Relaxed structures from a DFT study of interstitial O near the interface of SiO2 on Si0.75Ge0.25(110) strained to Si

They can include metastable forms and reference structures, such as a clean host or a free molecule. Learned potentials proposed many of the starting structures, and made any amorphous part.

A periodic cell (Ge24H6O74Si128), relaxed in r2SCAN:
232
Lattice="10.8886 0 0 0 11.5491 0 -0.1192 0.8476 31.2664" pbc="T T T"
Si 1.49 4.075 0.487
Si 1.511 0.317 0.556
Si 7.929 2.136 0.602
Si 7.954 6.048 0.604
Si 1.45 7.887 0.613
Si 2.92 2.197 0.72
Si 2.853 6.011 0.656
Si 2.728 9.857 0.661
Si 8.085 9.943 0.749
Si 6.597 0.198 0.84
Si 6.662 4.114 0.819
Si 6.712 8.036 0.783
Si 9.483 2.186 2.432
Si 0.018 4.097 2.418
Si 9.485 6.013 2.44
Si 0.024 0.289 2.465
Ge 0.011 7.932 2.542
Si 9.537 9.924 2.58
Si 4.02 6.05 2.69
Si 3.978 9.901 2.659
Si 5.342 0.24 2.786
Si 4.015 2.178 2.769
Ge 5.394 4.101 2.793
Ge 5.407 7.985 2.754
Si 8.157 2.181 4.441
Si 1.226 0.266 4.515
Si 1.272 4.158 4.457
Si 8.197 6.031 4.467
Si 6.773 0.288 4.613
Ge 2.606 2.185 4.636
Si 6.844 4.127 4.644
Si 2.665 6.037 4.581
Si 1.285 7.942 4.584
Si 6.816 7.947 4.645
Ge 2.647 9.886 4.612
Ge 8.187 9.895 4.568
Si 9.484 6.09 6.445
Si 10.847 0.233 6.487
Ge 9.456 2.172 6.459
Ge -0.023 4.142 6.47
Si 5.463 4.138 6.541
Si 4.068 6.045 6.489
Si 10.858 7.971 6.531
Si 4.068 9.899 6.548
Si 5.451 0.25 6.554
Ge 4.063 2.209 6.581
Si 5.43 7.965 6.55
Si 9.498 9.89 6.558
Ge 8.12 6.058 8.408
Ge 1.328 0.274 8.458
Si 6.778 0.271 8.483
Si 2.694 2.218 8.523
Si 8.123 2.186 8.454
Si 1.32 4.114 8.465
Si 6.763 4.107 8.48
Ge 2.71 6.049 8.459
Si 1.321 8.001 8.467
Si 6.737 8.011 8.51
Si 2.728 9.872 8.488
Si 8.14 9.895 8.482
Si 9.476 2.196 10.385
Si -0.02 4.089 10.399
Si 4.063 6.095 10.421
Ge 9.528 6.071 10.394
Si 0.008 8.021 10.426
Si 9.499 9.909 10.406
Ge 5.398 11.817 10.441
Si 10.847 11.822 10.431
Si 3.998 2.212 10.462
Ge 5.411 4.126 10.45
Si 5.422 7.989 10.469
Si 4.019 9.873 10.462
Si 8.125 2.2 12.317
Si 1.305 4.115 12.346
Ge 2.67 6.072 12.346
Si 2.67 2.196 12.394
Si 6.769 4.108 12.411
Ge 8.126 6.062 12.382
Si 1.295 8.031 12.406
Si 6.73 8.007 12.431
Si 2.697 9.907 12.417
Ge 8.153 9.908 12.381
Si 1.329 11.819 12.358
Si 6.761 11.849 12.4
Si 4.042 2.189 14.308
Ge 9.503 2.236 14.255
Si 5.416 4.085 14.333
Si -0.002 4.165 14.294
Ge 4.088 6.084 14.328
Si 9.514 6.08 14.312
Si 5.407 11.838 14.322
Si -0.036 7.992 14.356
Si 5.419 8.047 14.396
Si 4.017 9.935 14.391
Si 9.474 9.883 14.371
Ge 0.006 11.796 14.352
Si 1.441 4.119 16.155
Ge 8.064 6.073 16.203
Si 2.768 2.186 16.27
Ge 8.188 2.214 16.276
Si 6.718 4.114 16.277
Si 2.716 6.051 16.258
Si 8.072 9.928 16.256
Si 6.742 11.848 16.252
Si 1.34 11.868 16.343
Ge 1.291 7.992 16.372
Si 6.68 8.043 16.395
Si 2.701 9.939 16.381
Si 0.174 4.225 18.078
Si 9.502 5.97 18.066
Si 4.098 2.198 18.228
Si 9.652 2.354 18.191
Si 4.01 6.021 18.207
Si 9.408 9.991 18.167
Si 5.445 11.817 18.214
Si 5.418 4.134 18.257
Si 10.66 7.999 18.266
Si -0.043 11.838 18.279
Si 5.278 7.965 18.381
Si 3.991 9.996 18.391
H 3.162 2.173 19.391
O 8.599 2.783 19.375
O 8.578 5.531 19.355
O 1.029 4.382 19.482
O 3.042 6.064 19.526
O 8.51 10.108 19.539
O 6.448 11.757 19.51
O 6.373 4.141 19.596
O 0.854 11.618 19.633
O 6.081 7.686 19.801
O 3.112 10.305 19.751
Si 7.948 4.157 19.962
Si 1.896 5.38 20.443
Si 7.426 10.88 20.461
Si 0.267 7.973 20.564
Si 1.779 10.7 20.612
O 0.982 6.586 21.015
O 1.071 9.304 21.013
H 9.822 8.017 21.188
Si 6.084 8.216 21.338
O 6.633 9.738 21.275
O 8.281 4.151 21.504
O 8.108 11.908 21.486
O 2.52 4.551 21.638
O 4.6 8.279 21.981
O 2.011 11.531 21.952
O 6.959 7.239 22.299
O 4.979 4.024 22.465
O 3.098 2.191 22.618
Si 3.388 3.79 22.773
O 6.619 2.052 22.917
Si 7.697 0.872 22.979
Si 8.69 4.607 22.988
O 9.148 6.175 23.025
Si 2.11 1.056 23.18
O 9.944 3.739 23.483
Si 8.068 7.289 23.508
O 0.69 1.702 23.596
Si 6.021 3.419 23.568
Si 4.415 8.385 23.6
O 8.39 8.883 23.667
O 7.005 11.193 23.736
O 9.032 1.287 23.751
O 7.323 4.377 23.833
O 3.18 9.339 23.958
Si 10.211 2.297 24.181
O 3.015 4.252 24.246
O 4.102 6.908 24.17
O 5.798 8.972 24.229
Si 7.206 9.757 24.4
O 2.693 11.827 24.476
O 5.203 3.187 24.921
H 0.372 9.262 24.914
O 0.781 10.127 24.853
Si 2.383 10.318 24.979
O 7.804 6.856 25.065
Si 3.794 3.719 25.705
Si 3.608 6.668 25.706
O 10.101 2.49 25.786
O 2.001 6.976 25.817
O 7.566 9.989 25.958
O 10.283 7.124 26.111
O 2.341 2.987 26.209
O 9.053 4.848 26.32
O 4.032 5.259 26.306
Si 8.809 6.442 26.273
H 6.536 0.736 26.472
O 4.359 7.855 26.531
O 2.887 10.055 26.502
Si 9.476 3.411 26.949
Si 0.814 7.012 26.901
Si 6.732 10.936 26.997
O 4.255 2.837 27.142
Si 4.063 9.253 27.267
O 5.333 10.22 27.294
O 8.145 2.765 27.633
O 8.144 6.987 27.642
O 1.485 1.294 27.774
Si 2.768 2.382 27.789
O 0.899 5.763 27.893
O 0.982 8.307 27.855
O 10.484 3.585 28.201
O 7.517 10.986 28.416
O 9.949 12.045 28.5
O 9.674 9.452 28.727
O 2.198 3.604 28.799
Si 0.836 4.432 28.788
O 3.802 8.826 28.826
O 7.304 4.896 28.94
Si 0.639 12.135 28.903
O 3.59 1.419 29.002
Si 7.456 3.297 28.989
Si 7.401 6.492 28.969
Si 0.356 9.186 29.03
Si 8.974 10.88 29.046
O 5.91 7.119 29.071
O 6.005 2.668 29.194
O 1.137 10.597 29.152
Si 4.747 7.962 29.809
Si 4.748 1.981 29.924
O 8.37 2.938 30.316
O 0.526 4.868 30.348
O 8.296 6.927 30.279
O 0.644 1.306 30.38
O 0.473 8.486 30.499
O 3.791 6.959 30.664
O 8.87 10.988 30.669
O 5.501 8.98 30.828
H 3.567 10.691 30.805
O 5.422 12.365 30.865
O 4.096 3.061 30.981
H 5.564 5.023 30.98

A periodic cell (Ge24H6O74Si128, charge -2), relaxed in r2SCAN:
232
Lattice="10.8886 0 0 0 11.5491 0 -0.1192 0.8476 31.2664" pbc="T T T"
Si 1.492 4.073 0.495
Si 1.522 0.317 0.553
Si 7.924 2.14 0.61
Si 7.948 6.047 0.614
Si 1.456 7.886 0.613
Si 2.917 2.203 0.714
Si 2.843 6.015 0.664
Si 2.725 9.861 0.667
Si 8.077 9.948 0.747
Si 6.596 0.195 0.834
Si 6.665 4.109 0.83
Si 6.722 8.03 0.783
Si 9.484 2.18 2.439
Si 0.012 4.101 2.426
Si 9.489 6.008 2.442
Si 0.022 0.295 2.461
Ge 0.005 7.939 2.537
Si 9.54 9.922 2.576
Si 4.022 6.046 2.693
Ge 5.401 7.993 2.749
Si 3.989 9.901 2.66
Si 5.343 0.251 2.785
Si 4.017 2.171 2.765
Ge 5.38 4.108 2.798
Si 8.155 2.186 4.449
Si 1.227 0.262 4.514
Si 1.274 4.154 4.464
Si 8.192 6.036 4.47
Si 6.776 0.284 4.613
Ge 2.601 2.192 4.629
Si 6.845 4.121 4.638
Si 2.659 6.044 4.581
Si 1.287 7.94 4.581
Si 6.819 7.943 4.637
Ge 2.641 9.895 4.604
Ge 8.182 9.901 4.565
Si 9.486 6.086 6.444
Si 10.843 0.241 6.485
Ge 9.459 2.168 6.462
Si 5.461 4.141 6.536
Ge 10.861 4.151 6.473
Si 4.071 6.042 6.482
Si 5.428 7.971 6.541
Si 10.854 7.979 6.526
Si 4.069 9.896 6.539
Si 5.448 0.255 6.55
Ge 4.063 2.206 6.574
Si 9.499 9.888 6.553
Ge 8.114 6.065 8.405
Ge 1.333 0.269 8.451
Si 6.779 0.268 8.478
Si 2.693 2.224 8.517
Si 8.118 2.192 8.452
Si 1.323 4.11 8.462
Si 6.763 4.104 8.476
Ge 2.71 6.053 8.454
Si 1.325 7.998 8.457
Si 6.736 8.008 8.502
Si 2.729 9.875 8.482
Si 8.136 9.9 8.475
Si 9.478 2.194 10.38
Si -0.021 4.094 10.394
Ge 5.408 4.131 10.445
Si 4.064 6.092 10.413
Ge 9.53 6.069 10.385
Si 0.008 8.025 10.416
Si 9.502 9.906 10.394
Ge 5.395 11.822 10.433
Si 10.846 11.826 10.422
Si 3.998 2.209 10.454
Si 5.42 7.994 10.463
Si 4.022 9.869 10.455
Si 8.124 2.203 12.312
Si 1.305 4.114 12.341
Ge 2.668 6.076 12.338
Si 1.331 11.817 12.349
Si 2.668 2.199 12.387
Si 6.771 4.105 12.402
Ge 8.127 6.064 12.377
Si 1.294 8.03 12.396
Si 6.733 8.004 12.424
Si 2.697 9.911 12.407
Ge 8.153 9.91 12.371
Si 6.763 11.845 12.39
Ge 9.505 2.233 14.249
Si 4.044 2.188 14.298
Si 5.417 4.088 14.323
Si -0.002 4.167 14.291
Ge 4.089 6.083 14.319
Si 9.515 6.078 14.308
Si -0.038 7.995 14.348
Ge 0.006 11.798 14.343
Si 5.408 11.841 14.312
Si 5.418 8.05 14.389
Si 4.018 9.935 14.382
Si 9.475 9.88 14.362
Si 1.443 4.117 16.151
Ge 8.065 6.075 16.203
Si 8.072 9.931 16.249
Si 6.744 11.847 16.243
Si 2.769 2.187 16.261
Ge 8.188 2.217 16.272
Si 6.719 4.114 16.268
Si 2.719 6.052 16.251
Si 1.342 11.867 16.336
Ge 1.293 7.989 16.362
Si 6.68 8.043 16.391
Si 2.701 9.94 16.375
Si 0.178 4.227 18.074
Si 9.503 5.968 18.065
Si 4.101 2.199 18.219
Si 9.654 2.356 18.186
Si 5.42 4.136 18.246
Si 4.01 6.02 18.2
Si 9.41 9.993 18.157
Si 5.445 11.816 18.204
Si 10.66 8 18.259
Si -0.04 11.84 18.272
Si 5.277 7.965 18.379
Si 3.991 9.997 18.386
H 3.17 2.177 19.385
O 8.61 2.784 19.382
O 8.589 5.529 19.365
O 1.03 4.381 19.481
O 3.042 6.064 19.521
O 8.515 10.113 19.533
O 6.446 11.754 19.504
O 6.379 4.139 19.584
O 0.853 11.621 19.631
O 3.115 10.314 19.749
O 6.072 7.68 19.806
Si 7.95 4.155 19.964
Si 1.899 5.379 20.443
Si 7.427 10.88 20.453
Si 0.269 7.976 20.553
Si 1.781 10.707 20.611
O 0.983 6.59 21.005
O 1.074 9.307 21.005
H 9.828 8.02 21.188
Si 6.082 8.216 21.341
O 6.64 9.734 21.267
O 8.261 4.147 21.51
O 8.104 11.909 21.481
O 2.521 4.56 21.641
O 4.6 8.293 21.987
O 2.008 11.534 21.953
O 6.954 7.239 22.305
O 4.97 4.018 22.46
O 3.075 2.203 22.611
Si 3.378 3.802 22.796
O 6.611 2.047 22.912
Si 7.688 0.869 22.976
Si 8.663 4.591 23.002
O 9.129 6.158 23.029
Si 2.101 1.066 23.183
O 9.921 3.724 23.489
Si 8.061 7.28 23.518
O 0.669 1.688 23.592
Si 5.987 3.401 23.584
Si 4.413 8.388 23.61
O 9.024 1.272 23.75
O 8.389 8.874 23.669
O 6.996 11.181 23.719
O 7.297 4.362 23.844
O 3.191 9.361 23.961
Si 10.199 2.285 24.195
O 4.087 6.912 24.159
O 5.804 8.963 24.236
O 3.004 4.266 24.257
Si 7.209 9.754 24.403
O 2.691 11.838 24.476
O 5.149 3.142 24.906
O 0.794 10.13 24.867
H 0.386 9.276 25.025
Si 2.396 10.332 24.993
O 7.806 6.851 25.076
Si 3.608 6.646 25.701
O 10.068 2.466 25.794
Si 3.743 3.683 25.774
O 2 6.958 25.82
O 7.579 10.004 25.952
O 10.285 7.109 26.119
O 2.227 3.115 26.256
O 9.05 4.833 26.32
O 4.062 5.255 26.3
Si 8.811 6.428 26.286
H 6.509 0.73 26.472
O 4.353 7.852 26.511
O 2.912 10.066 26.508
Si 0.82 7 26.911
Si 9.478 3.4 26.965
Si 6.738 10.939 27.004
O 4.282 2.834 27.16
Si 4.075 9.239 27.272
O 5.361 10.184 27.305
Si 2.774 2.432 27.741
O 8.151 2.755 27.652
O 8.145 6.976 27.651
O 1.5 1.3 27.755
O 0.986 8.318 27.836
O 0.897 5.774 27.926
O 10.487 3.592 28.207
O 7.538 11.001 28.409
O 9.97 12.05 28.5
O 9.687 9.461 28.714
O 2.2 3.602 28.844
Si 0.843 4.428 28.806
O 3.804 8.806 28.824
O 7.296 4.884 28.932
Si 0.669 12.147 28.892
O 3.572 1.422 29.01
Si 7.463 3.286 29.011
Si 7.399 6.476 28.981
Si 0.37 9.195 29.023
Si 8.994 10.89 29.049
O 5.912 7.113 29.074
O 1.155 10.601 29.134
O 6.035 2.635 29.252
Si 4.75 7.953 29.82
Si 4.731 1.976 29.925
O 8.397 2.957 30.332
O 8.298 6.906 30.285
O 0.653 1.303 30.375
O 0.512 4.875 30.361
O 0.482 8.496 30.49
O 3.795 6.954 30.675
O 8.878 10.979 30.668
O 5.508 8.981 30.824
H 3.562 10.668 30.811
O 5.388 12.357 30.888
O 4.103 3.07 30.988
H 5.57 5.037 30.988

A periodic cell (Ge24H6O74Si128, charge -1, net moment 1 μB), relaxed in r2SCAN:
232
Lattice="10.8886 0 0 0 11.5491 0 -0.1192 0.8476 31.2664" pbc="T T T"
Si 1.425 4.104 0.49
Si 1.43 0.341 0.614
Si 2.799 6.051 0.641
Si 7.906 6.152 0.637
Si 1.415 7.921 0.643
Si 7.873 2.223 0.669
Si 2.673 9.909 0.703
Si 2.812 2.229 0.804
Si 6.629 4.199 0.849
Si 6.639 8.097 0.847
Si 8.027 9.979 0.786
Si 6.588 0.265 0.854
Si 10.857 4.158 2.435
Si 10.838 0.329 2.503
Si 9.45 2.238 2.469
Si 9.443 6.062 2.464
Ge 10.858 7.983 2.565
Si 9.486 9.952 2.611
Si 3.969 6.067 2.688
Si 3.938 9.934 2.691
Si 5.304 0.272 2.784
Si 4 2.208 2.796
Ge 5.355 4.155 2.821
Ge 5.335 8.02 2.799
Si 1.196 0.294 4.536
Si 8.122 2.217 4.474
Si 1.245 4.184 4.472
Si 8.161 6.067 4.495
Si 6.746 0.311 4.615
Si 2.628 6.07 4.591
Si 1.259 7.967 4.602
Ge 2.603 9.927 4.634
Ge 8.142 9.922 4.596
Ge 2.574 2.223 4.652
Si 6.817 4.152 4.663
Si 6.779 7.964 4.667
Si 10.819 0.26 6.506
Ge 9.436 2.186 6.482
Ge 10.841 4.166 6.486
Si 4.048 6.058 6.494
Si 9.467 6.103 6.461
Si 10.834 7.994 6.547
Si 5.429 0.273 6.56
Ge 4.045 2.223 6.592
Si 5.439 4.16 6.561
Si 5.403 7.986 6.57
Si 4.051 9.914 6.554
Si 9.48 9.903 6.571
Ge 8.105 6.069 8.423
Ge 1.323 0.275 8.465
Si 6.772 0.274 8.486
Si 2.682 2.228 8.535
Si 8.107 2.199 8.472
Si 1.314 4.114 8.472
Si 6.753 4.111 8.494
Ge 2.697 6.058 8.469
Si 1.317 8.004 8.471
Si 6.729 8.013 8.519
Si 2.718 9.883 8.494
Si 8.127 9.906 8.495
Si 9.479 2.189 10.395
Si -0.019 4.087 10.408
Si 4.066 6.086 10.423
Ge 9.534 6.062 10.394
Si 0.009 8.019 10.431
Si 9.504 9.901 10.409
Ge 5.399 11.816 10.446
Si 10.846 11.821 10.438
Si 4.003 2.202 10.465
Ge 5.408 4.125 10.465
Si 5.422 7.987 10.476
Si 4.028 9.864 10.455
Si 8.137 2.188 12.331
Si 1.323 4.094 12.348
Si 2.684 2.181 12.399
Si 6.782 4.088 12.417
Ge 8.137 6.045 12.385
Ge 2.68 6.058 12.351
Si 1.31 8.013 12.404
Si 6.747 7.985 12.429
Si 2.711 9.894 12.403
Ge 8.165 9.893 12.388
Si 1.346 11.801 12.356
Si 6.779 11.83 12.4
Si 4.067 2.16 14.31
Ge 9.528 2.207 14.265
Si 0.025 4.137 14.299
Si 5.441 4.059 14.346
Si 9.546 6.046 14.3
Ge 4.113 6.052 14.327
Ge 0.029 11.773 14.35
Si 5.435 11.815 14.326
Si -0.016 7.966 14.356
Si 5.444 8.017 14.393
Si 4.048 9.906 14.362
Si 9.502 9.855 14.372
Si 1.472 4.084 16.162
Ge 8.12 6.024 16.199
Si 2.794 2.153 16.271
Ge 8.232 2.175 16.302
Si 6.762 4.071 16.286
Si 2.751 6.018 16.263
Si 2.729 9.903 16.333
Si 8.111 9.892 16.264
Si 1.367 11.832 16.339
Si 6.781 11.809 16.258
Ge 1.322 7.953 16.366
Si 6.742 7.989 16.373
Si 0.232 4.175 18.103
Si 9.554 5.92 18.069
Si 4.134 2.152 18.225
Si 9.7 2.31 18.229
Si 4.072 5.975 18.196
Si 9.432 9.944 18.188
Si 5.474 11.767 18.213
Si 5.47 4.082 18.267
Si 5.356 7.909 18.343
Si 10.702 7.952 18.276
Si 4.058 9.908 18.297
Si -0.004 11.78 18.285
O 8.603 5.502 19.348
H 3.205 2.131 19.393
O 8.656 2.757 19.419
O 1.124 4.317 19.493
O 3.116 6.037 19.529
O 6.455 11.713 19.529
O 6.414 4.09 19.621
O 3.134 10.086 19.643
O 8.525 10.074 19.555
O 0.927 11.517 19.61
O 6.131 7.677 19.794
Si 7.994 4.133 19.985
Si 1.993 5.318 20.443
Si 1.865 10.565 20.538
Si 7.452 10.862 20.482
Si 0.329 7.88 20.566
O 1.064 6.502 21.039
O 1.112 9.22 21.03
H 9.884 7.906 21.191
Si 6.139 8.189 21.332
O 6.667 9.719 21.312
O 8.327 4.185 21.528
O 8.141 11.901 21.486
O 2.692 4.497 21.622
O 2.287 11.392 21.824
O 4.654 8.213 21.993
O 7.029 7.211 22.284
O 3.325 2.066 22.503
O 5.133 3.964 22.578
Si 3.536 3.65 22.699
Si 7.933 0.846 23.031
Si 2.18 1 22.968
O 0.758 1.707 23.034
Si 8.851 4.601 22.997
O 6.854 2.05 23.088
O 9.258 6.189 23.056
O 10.089 3.723 23.44
Si 8.134 7.273 23.492
Si 6.247 3.427 23.65
Si 4.466 8.38 23.6
O 8.461 8.866 23.649
O 9.341 1.17 23.666
O 7.169 11.193 23.785
O 7.485 4.439 23.878
O 3.231 9.332 23.957
Si 10.477 2.282 24.19
O 3.076 4.022 24.213
O 4.116 6.914 24.219
O 5.85 8.981 24.209
Si 7.285 9.731 24.396
O 2.631 11.832 24.37
H 0.392 9.193 24.803
O 0.78 10.068 24.762
Si 2.367 10.332 24.905
O 5.457 3.301 25.072
O 7.793 6.9 25.053
O 0.828 2.429 25.272
Si 3.981 3.796 25.541
O 9.535 2.518 25.677
Si 3.587 6.709 25.74
O 1.974 6.932 25.853
O 7.599 9.907 25.977
O 10.249 7.221 26.126
O 4.016 5.248 26.284
Si 8.762 6.552 26.307
O 8.987 4.976 26.448
O 3.401 2.68 26.541
O 2.843 10.094 26.453
H 6.69 12.264 26.458
O 4.307 7.873 26.596
Si 9.285 3.451 26.92
Si 0.765 7.047 26.92
Si 6.766 10.897 26.969
Si 4.027 9.328 27.247
O 5.295 10.292 27.158
O 8.081 7.158 27.647
O 7.969 2.892 27.703
O 1.388 1.294 27.786
Si 2.641 2.3 27.895
O 0.762 5.787 27.905
O 1.008 8.323 27.883
O 10.412 3.533 28.12
O 7.453 10.888 28.441
O 9.847 12.051 28.548
O 2.117 3.654 28.629
Si 0.7 4.427 28.749
O 9.667 9.451 28.701
O 3.801 8.98 28.827
O 3.698 1.532 28.873
Si 0.525 12.147 28.944
O 7.338 5.075 29.018
Si 7.386 6.671 29.007
Si 0.341 9.202 29.043
Si 7.368 3.475 29.06
O 5.875 7.256 29.094
O 1.089 10.635 29.147
Si 8.911 10.835 29.078
O 5.837 2.999 29.186
Si 4.695 8.079 29.835
Si 4.728 2.134 29.948
O 0.477 4.8 30.328
O 8.271 7.115 30.311
O 0.627 1.359 30.383
O 8.254 2.999 30.353
O 0.443 8.528 30.514
O 3.712 7.045 30.619
O 8.826 10.922 30.692
O 5.466 0.972 30.802
H 3.502 10.793 30.835
O 5.418 9.071 30.891
O 3.907 3.097 30.956
H 5.51 5.08 31.022

A periodic cell (Ge24H6O74Si128, net moment 2 μB), relaxed in r2SCAN:
232
Lattice="10.8886 0 0 0 11.5491 0 -0.1192 0.8476 31.2664" pbc="T T T"
Si 1.419 4.104 0.478
Si 1.426 0.343 0.601
Si 2.797 6.049 0.632
Si 7.903 6.154 0.629
Si 1.41 7.922 0.632
Si 7.871 2.222 0.659
Si 2.67 9.908 0.692
Si 6.581 0.268 0.848
Si 2.811 2.229 0.795
Si 6.624 4.202 0.839
Si 6.632 8.101 0.839
Si 8.024 9.981 0.776
Si 10.856 4.157 2.426
Si 10.837 0.328 2.495
Si 9.445 2.241 2.462
Si 9.438 6.065 2.458
Ge 10.856 7.982 2.558
Si 9.481 9.955 2.603
Si 3.965 6.07 2.681
Si 3.93 9.937 2.683
Si 5.3 0.271 2.781
Si 3.994 2.213 2.79
Ge 5.356 4.153 2.814
Ge 5.333 8.018 2.795
Si 1.192 0.297 4.527
Si 8.12 2.215 4.465
Si 1.24 4.188 4.462
Si 8.16 6.065 4.488
Si 6.74 0.314 4.611
Ge 2.572 2.22 4.649
Si 2.628 6.067 4.585
Si 1.254 7.97 4.595
Ge 2.603 9.922 4.632
Ge 8.141 9.92 4.59
Si 6.811 4.155 4.66
Si 6.774 7.968 4.664
Si 10.82 0.254 6.502
Ge 9.432 2.189 6.474
Ge 10.841 4.16 6.48
Si 4.043 6.061 6.491
Si 9.463 6.106 6.455
Si 10.834 7.99 6.544
Si 5.428 0.27 6.559
Ge 4.04 2.226 6.589
Si 5.438 4.157 6.559
Si 5.402 7.982 6.57
Si 4.046 9.917 6.553
Si 9.475 9.905 6.567
Ge 8.108 6.063 8.42
Ge 1.317 0.278 8.464
Si 6.769 0.276 8.484
Si 2.682 2.223 8.536
Si 8.11 2.194 8.471
Si 1.31 4.117 8.469
Si 6.751 4.112 8.491
Ge 2.697 6.054 8.467
Si 1.311 8.006 8.472
Si 6.727 8.015 8.519
Si 2.717 9.879 8.495
Si 8.129 9.901 8.496
Si 9.477 2.19 10.395
Si -0.018 4.081 10.409
Si 4.064 6.087 10.423
Ge 9.53 6.063 10.396
Si 0.009 8.014 10.435
Si 9.5 9.902 10.413
Ge 5.402 11.81 10.448
Si 10.847 11.816 10.442
Si 4.001 2.203 10.466
Ge 5.411 4.119 10.466
Si 5.423 7.982 10.478
Si 4.023 9.866 10.457
Si 8.139 2.183 12.334
Si 1.322 4.093 12.349
Si 2.687 2.175 12.404
Si 6.78 4.089 12.421
Ge 8.139 6.04 12.387
Ge 2.684 6.051 12.354
Si 1.309 8.012 12.408
Si 6.746 7.986 12.433
Si 2.712 9.889 12.41
Ge 8.166 9.889 12.393
Si 1.343 11.802 12.36
Si 6.776 11.832 12.404
Si 4.066 2.159 14.316
Ge 9.525 2.208 14.27
Si 0.027 4.132 14.303
Si 9.545 6.045 14.303
Ge 4.112 6.051 14.332
Si 5.436 11.81 14.334
Si 5.443 4.053 14.353
Si -0.012 7.961 14.361
Si 5.447 8.011 14.399
Si 4.048 9.904 14.368
Si 9.501 9.855 14.378
Ge 0.03 11.769 14.357
Si 1.47 4.083 16.167
Ge 8.122 6.018 16.203
Si 2.796 2.149 16.28
Ge 8.234 2.171 16.308
Si 6.761 4.07 16.293
Si 2.752 6.014 16.266
Si 2.73 9.899 16.339
Si 8.113 9.887 16.27
Si 1.367 11.83 16.346
Si 6.781 11.807 16.263
Ge 1.321 7.952 16.374
Si 6.743 7.987 16.379
Si 0.233 4.173 18.112
Si 9.554 5.92 18.075
Si 4.134 2.149 18.234
Si 9.701 2.308 18.238
Si 4.072 5.974 18.203
Si 9.433 9.94 18.197
Si 5.476 11.764 18.221
Si 5.469 4.079 18.279
Si 10.705 7.949 18.285
Si 4.058 9.906 18.305
Si -0.004 11.776 18.294
Si 5.358 7.907 18.351
O 8.596 5.5 19.344
H 3.2 2.122 19.398
O 8.65 2.756 19.418
O 1.127 4.316 19.497
O 3.109 6.041 19.526
O 6.463 11.714 19.527
O 6.413 4.09 19.629
O 3.131 10.081 19.645
O 8.524 10.069 19.558
O 0.93 11.514 19.613
O 6.134 7.678 19.796
Si 7.994 4.133 19.993
Si 1.995 5.317 20.451
Si 1.867 10.564 20.548
Si 7.455 10.862 20.489
Si 0.33 7.878 20.58
O 1.063 6.499 21.045
O 1.112 9.22 21.037
H 9.88 7.904 21.192
Si 6.138 8.189 21.338
O 6.663 9.72 21.312
O 8.341 4.188 21.529
O 8.147 11.902 21.485
O 2.705 4.497 21.62
O 2.294 11.395 21.826
O 4.652 8.212 21.991
O 7.032 7.211 22.283
O 3.338 2.066 22.499
O 5.143 3.967 22.579
Si 3.548 3.649 22.7
Si 7.943 0.849 23.033
Si 2.191 1.005 22.97
O 0.772 1.718 23.033
Si 8.861 4.605 23.002
O 6.864 2.054 23.086
O 9.262 6.195 23.057
O 10.101 3.729 23.443
Si 8.135 7.275 23.493
Si 4.464 8.382 23.6
O 8.461 8.868 23.649
O 9.355 1.173 23.657
Si 6.256 3.429 23.652
O 7.177 11.197 23.786
O 7.495 4.442 23.879
O 3.227 9.332 23.955
Si 10.486 2.285 24.188
O 3.083 4.02 24.212
O 4.119 6.915 24.219
O 5.848 8.987 24.204
Si 7.285 9.734 24.396
O 2.639 11.835 24.371
H 0.386 9.205 24.785
O 0.777 10.08 24.756
Si 2.366 10.335 24.901
O 5.466 3.303 25.074
O 7.79 6.901 25.053
O 0.831 2.426 25.279
Si 3.989 3.797 25.541
O 9.536 2.518 25.672
Si 3.589 6.71 25.739
O 1.976 6.932 25.853
O 7.592 9.908 25.979
O 10.248 7.221 26.123
O 4.02 5.25 26.285
Si 8.762 6.553 26.303
O 8.985 4.978 26.448
H 6.685 0.719 26.458
O 3.407 2.682 26.541
O 2.837 10.094 26.451
O 4.307 7.874 26.597
Si 9.284 3.452 26.913
Si 0.765 7.047 26.915
Si 6.759 10.901 26.967
Si 4.022 9.331 27.243
O 5.289 10.297 27.162
O 8.082 7.159 27.645
O 7.968 2.895 27.698
O 1.389 1.29 27.782
Si 2.64 2.301 27.888
O 0.762 5.789 27.905
O 1.005 8.324 27.88
O 10.409 3.53 28.116
O 7.446 10.892 28.441
O 9.844 12.052 28.54
O 2.114 3.651 28.63
Si 0.698 4.426 28.74
O 9.661 9.451 28.704
O 3.794 8.982 28.825
O 3.694 1.533 28.874
Si 0.522 12.146 28.935
O 7.34 5.077 29.031
Si 7.385 6.674 29.001
Si 0.336 9.201 29.037
Si 7.369 3.476 29.053
O 5.874 7.256 29.095
Si 8.907 10.838 29.069
O 5.84 3 29.19
O 1.083 10.635 29.152
Si 4.69 8.079 29.825
Si 4.726 2.136 29.942
O 8.256 2.998 30.35
O 0.471 4.797 30.323
O 8.268 7.125 30.31
O 0.621 1.36 30.377
O 0.44 8.524 30.51
O 3.71 7.045 30.615
O 8.823 10.933 30.688
O 5.458 0.97 30.801
H 3.505 10.798 30.83
O 5.409 9.069 30.891
O 3.911 3.099 30.958
H 5.499 5.08 31.019
